DFT-HSE06 gives β-mercuric peroxide a calculated band-gap energy of 1.95 eV.